Simulation summary

When trigonal Hf6InGaN (space group P3m1) is calculated with HSE06, the formation enthalpy is -0.5 eV per atom.
When rhombohedral CB4Cl6O (space group R3m) is calculated with r2SCAN+D3(BJ) (remark: without LO-TO splitting), the highest-frequency Γ mode without LO–TO splitting is 2195 cm^-1.
We ran WC on FeAg3F7 (space group Cmmm) (+5.4% shear strain between [100] and [001]) and found that its density of states N(E) averaged over approximately EF ± 0.4 eV is 0.513 states/eV per atom, its near-EF spin polarization is 35.96 % and its maximum local spin moment is 3.972 μ_B.
We ran r2SCAN+rVV10 on monoclinic PbGe2Cl6 (space group C2/m) and found that its average volume per atom is 31 Å3/atom.
When monoclinic Co2PdPtFe8 (space group C2/m) is calculated with HSE12s, the calculated Eg is 0.0 eV.
We ran r²SCAN on tetragonal CaLaRu4Ge4 (space group P4/mmm) and found that its formation enthalpy is -0.6 eV per atom.
When orthorhombic MgScInAl (space group Pmmm) is calculated with r²SCAN, the unit-cell edge length a is 4.268 Å, the b-axis lattice constant is 4.319 Å, the c-axis length is 4.376 Å, the theoretical density is 4.345 g/cc and the mean nearest-neighbour distance is 3.036 Å.
We ran r²SCAN on orthorhombic Mg5Ir6Al (space group Immm) and found that its compression modulus is 169 GPa.